Gallium-site magnesium paired with an interstitial beryllium atom in hexagonal gallium nitride (energetically preferred configuration in each charge state) was studied in DD-r2SCAN (remark: not checked against measurements), where its relaxation volume in charge state +1 with the Fermi level at the valence band maximum equals 7.5 Å³, its trace of the relaxation volume tensor for q = +1, E_F at the CBM equals 13.5 Å³, its linear strain dependence of the formation energy under in-plane biaxial tension on (001), defect charge +1, Fermi level pinned at the valence band edge equals -112 meV/%, its minimum ∂E_form/∂ε over orientations, uniaxial tension along [100] with lateral relaxation, charge state +1, Fermi level at E_v equals -47 meV/% and its upper limit over orientations of the formation energy vs. tensile strain slope, uniaxial stress along [100], charge +1, Fermi energy at the valence band edge equals -20 meV/%. Within PBEsol, a substitutional scandium dopant in bcc iron (remark: the same calculation in RPBE missed its lab check) is found to have a V_rel of 6.6 Å³, a dE_f/dε for biaxial strain in the (110) plane, tension positive of -115 meV/% and a strain coefficient of the formation energy for uniaxial stress along [100], tension positive of -28 meV/%. Within DD-r2SCAN, hafnium-site tantalum paired with hafnium-site yttrium in monoclinic hafnium oxide in #14 (energetically preferred configuration in each charge state) (remark: not checked against measurements) is found to have a relaxation volume in charge state -1 with the Fermi level at the valence band maximum of 6.4 Å³ and a trace of the relaxation volume tensor for q = -1, E_F at the CBM of 5.1 Å³. Within r²SCAN, oxygen-site chlorine paired with zirconium-site tantalum in monoclinic zirconia in #14 (energetically preferred configuration in each charge state) (remark: not checked against measurements) is found to have a relaxation volume in charge state -2 with the Fermi level at the valence band maximum of 10.3 Å³, a trace of the relaxation volume tensor for q = -2, E_F at the CBM of 10.1 Å³, a linear strain dependence of the formation energy under in-plane biaxial tension on (001), defect charge -2, Fermi level pinned at the valence band edge of -360 meV/% and a first derivative of the defect formation energy with respect to tensile strain, [100] uniaxial stress, q = -2, Fermi level pinned at the top of the valence band of -153 meV/%. Within r²SCAN, Mg on Al's site next to Zn on Al's site in wurtzite AlN in P63mc (in its lowest form at each charge) (remark: not checked against measurements) is found to have a relaxation volume in charge state -1 with the Fermi level at the valence band maximum of 8.1 Å³, a trace of the relaxation volume tensor for q = -1, E_F at the CBM of 1.4 Å³, a linear strain dependence of the formation energy under in-plane biaxial tension on (001), defect charge -1, Fermi level pinned at the valence band edge of -327 meV/%, a minimum ∂E_form/∂ε over orientations, uniaxial tension along [100] with lateral relaxation, charge state -1, Fermi level at E_v of -123 meV/% and an upper limit over orientations of the formation energy vs. tensile strain slope, uniaxial stress along [100], charge -1, Fermi energy at the valence band edge of -114 meV/%. Li on Zn's site next to N on Se's site in zinc-blende ZnSe in F-43m (in its lowest form at each charge) was studied in r²SCAN (remark: the pair may not be bound; not checked against measurements), where its relaxation volume in charge state -2 with the Fermi level at the valence band maximum equals -26.2 Å³, its trace of the relaxation volume tensor for q = -2, E_F at the CBM equals -47.2 Å³, its linear strain dependence of the formation energy under in-plane biaxial tension on (001), defect charge -2, Fermi level pinned at the valence band edge equals 88 meV/%, its minimum ∂E_form/∂ε over orientations, uniaxial tension along [110] with lateral relaxation, charge state -2, Fermi level at E_v equals 39 meV/% and its upper limit over orientations of the formation energy vs. tensile strain slope, uniaxial stress along [110], charge -2, Fermi energy at the valence band edge equals 50 meV/%. Within r²SCAN, B trapped at a vacancy of Co in CoSi in P213 (B next to 3 Co and 4 Si) (remark: rough, from a coarse k-mesh) is found to have a V_rel of 2.2 Å³. Within DD-r2SCAN, silicon-site magnesium paired with silicon-site titanium in 4H-silicon carbide (energetically preferred configuration in each charge state) (remark: not checked against measurements) is found to have a relaxation volume in charge state -2 with the Fermi level at the valence band maximum of 13.4 Å³, a trace of the relaxation volume tensor for q = -2, E_F at the CBM of 12.4 Å³, a linear strain dependence of the formation energy under in-plane biaxial tension on (001), defect charge -2, Fermi level pinned at the valence band edge of -310 meV/%, a minimum ∂E_form/∂ε over orientations, uniaxial tension along [100] with lateral relaxation, charge state -2, Fermi level at E_v of -141 meV/% and an upper limit over orientations of the formation energy vs. tensile strain slope, uniaxial stress along [100], charge -2, Fermi energy at the valence band edge of -92 meV/%. Within r²SCAN, interstitial chlorine (Cl_{i}) diffusion in Ti2N (dititanium nitride) in #136 (Cl substituting for N and displacing it when at rest, top saddle along the 3D diffusion path, Cl bonded to 6 Ti, host N shifted off ideal lattice positions) (remark: rough, from a coarse k-mesh) is found to have a V_rel of 19.6 Å³. Silicon-site gallium paired with oxygen-site nitrogen in quartz (silica) in #154 (energetically preferred configuration in each charge state) was studied in r²SCAN (remark: depends on the cell's size; not checked against measurements), where its relaxation volume in charge state +1 with the Fermi level at the valence band maximum equals 1.4 Å³ and its trace of the relaxation volume tensor for q = +1, E_F at the CBM equals 16.3 Å³. Oxygen-site nitrogen paired with oxygen-site nitrogen in tetragonal germanium dioxide (energetically preferred configuration in each charge state) was studied in HSE06 (remark: not checked against measurements), where its relaxation volume in charge state -1 with the Fermi level at the valence band maximum equals 5.0 Å³ and its trace of the relaxation volume tensor for q = -1, E_F at the CBM equals -3.5 Å³. Mg on C's site next to S on C's site in C in Fd-3m (in its lowest form at each charge) was studied in HSE06 (remark: the spin is unsure), where its relaxation volume in charge state +2 with the Fermi level at the valence band maximum equals 16.5 Å³, its trace of the relaxation volume tensor for q = +2, E_F at the CBM equals 18.2 Å³, its minimum dE_f/dε over defect orientations for biaxial tensile strain in the (001) plane, q = +2, E_F at the VBM equals -872 meV/%, its maximum dE_f/dε over defect orientations for biaxial tensile strain in the (001) plane, q = +2, E_F at the VBM equals -843 meV/%, its minimum ∂E_form/∂ε over orientations, uniaxial tension along [110] with lateral relaxation, charge state +2, Fermi level at E_v equals -516 meV/% and its upper limit over orientations of the formation energy vs. tensile strain slope, uniaxial stress along [110], charge +2, Fermi energy at the valence band edge equals -322 meV/%. Within PBEsol, an interstitial platinum atom in corundum (alumina) (at the energy minimum of the migration path) (remark: a rival form or path lies close; not checked against measurements) is found to have a relaxation volume in charge state +2 with the Fermi level at the valence band maximum of 22.4 Å³ and a trace of the relaxation volume tensor for q = +2, E_F at the CBM of 38.8 Å³. Within PBEsol, an interstitial silicon atom in zinc-blende ZnS in #216 (at the energy minimum of the migration path) (remark: a rival form or path lies close; not checked against measurements) is found to have a relaxation volume of the defect with charge 0 of 26.3 Å³. Within r²SCAN, a substitutional tin dopant paired with a substitutional tellurium dopant in diamond cubic silicon in #227 (energetically preferred configuration in each charge state) is found to have a relaxation volume in charge state +2 with the Fermi level at the valence band maximum of 25.3 Å³, a trace of the relaxation volume tensor for q = +2, E_F at the CBM of 19.7 Å³, a linear strain dependence of the formation energy under in-plane biaxial tension on (001), defect charge +2, Fermi level pinned at the valence band edge of -194 meV/%, a minimum ∂E_form/∂ε over orientations, uniaxial tension along [110] with lateral relaxation, charge state +2, Fermi level at E_v of -96 meV/% and an upper limit over orientations of the formation energy vs. tensile strain slope, uniaxial stress along [110], charge +2, Fermi energy at the valence band edge of -86 meV/%. Interstitial vanadium (V, which isn't a vacancy) in cubic Y2O3 in Ia-3 (in the lowest form on its migration path) was studied in PBEsol (remark: not checked against measurements), where its relaxation volume in charge state +2 with the Fermi level at the valence band maximum equals 7.5 Å³ and its trace of the relaxation volume tensor for q = +2, E_F at the CBM equals 15.7 Å³. An interstitial cobalt atom in zinc-blende gallium phosphide in #216 (at the energy minimum of the migration path) was studied in HSE06 (remark: a rival form or path lies close; not checked against measurements), where its relaxation volume in charge state +1 with the Fermi level at the valence band maximum equals 6.8 Å³ and its trace of the relaxation volume tensor for q = +1, E_F at the CBM equals 3.6 Å³. Within r²SCAN, gallium-site zirconium paired with an oxygen self-interstitial in β-gallium oxide in #12 (energetically preferred configuration in each charge state) (remark: the pair may not be bound; not checked against measurements) is found to have a relaxation volume in charge state +2 with the Fermi level at the valence band maximum of 15.5 Å³ and a trace of the relaxation volume tensor for q = +2, E_F at the CBM of 30.0 Å³. Within r²SCAN, indium-site magnesium paired with indium-site zinc in c-indium oxide (energetically preferred configuration in each charge state) (remark: the pair may not be bound; not checked against measurements) is found to have a relaxation volume in charge state -2 with the Fermi level at the valence band maximum of -7.0 Å³, a trace of the relaxation volume tensor for q = -2, E_F at the CBM of -17.8 Å³, a minimum dE_f/dε over defect orientations for biaxial tensile strain in the (001) plane, q = -2, E_F at the VBM of 71 meV/%, a maximum dE_f/dε over defect orientations for biaxial tensile strain in the (001) plane, q = -2, E_F at the VBM of 75 meV/%, a minimum ∂E_form/∂ε over orientations, uniaxial tension along [110] with lateral relaxation, charge state -2, Fermi level at E_v of 20 meV/% and an upper limit over orientations of the formation energy vs. tensile strain slope, uniaxial stress along [110], charge -2, Fermi energy at the valence band edge of 31 meV/%. Cl bound to the Si vacancy in Pd2Si (palladium silicide) in #189 (energetically preferred Si site, 9 Pd in the coordination shell of Cl) was studied in r²SCAN (remark: rough, from a coarse k-mesh), where its V_rel equals 9.5 Å³. Zinc-site lead in wurtzite zinc oxide in #186 (energetically preferred configuration in each charge state) was studied in DD-r2SCAN (remark: not checked against measurements), where its relaxation volume in charge state +2 with the Fermi level at the valence band maximum equals 14.6 Å³, its trace of the relaxation volume tensor for q = +2, E_F at the CBM equals 19.6 Å³, its linear strain dependence of the formation energy under in-plane biaxial tension on (001), defect charge +2, Fermi level pinned at the valence band edge equals -202 meV/% and its first derivative of the defect formation energy with respect to tensile strain, [100] uniaxial stress, q = +2, Fermi level pinned at the top of the valence band equals -55 meV/%. An interstitial cobalt atom in rhombohedral perovskite lanthanum aluminate (at the energy minimum of the migration path) was studied in PBEsol (remark: rough, as the host's stress is far from linear; a rival form or path lies close; depends on the cell's size; not checked against measurements), where its relaxation volume of the defect with charge 0 equals 12.2 Å³. Within HSEsol, P on Si's site next to Y on Hf's site in HfSiO4 in I41/amd (in its lowest form at each charge) (remark: not checked against measurements) is found to have a relaxation volume in charge state -2 with the Fermi level at the valence band maximum of 13.3 Å³, a trace of the relaxation volume tensor for q = -2, E_F at the CBM of 6.1 Å³, a linear strain dependence of the formation energy under in-plane biaxial tension on (001), defect charge -2, Fermi level pinned at the valence band edge of -194 meV/%, a minimum ∂E_form/∂ε over orientations, uniaxial tension along [100] with lateral relaxation, charge state -2, Fermi level at E_v of -95 meV/% and an upper limit over orientations of the formation energy vs. tensile strain slope, uniaxial stress along [100], charge -2, Fermi energy at the valence band edge of -87 meV/%. La on Zr's site next to N on O's site in ZrSiO4 in I41/amd (in its lowest form at each charge) was studied in HSE06 (remark: the spin is unsure; not checked against measurements), where its relaxation volume of the defect with charge 0 equals 20.0 Å³.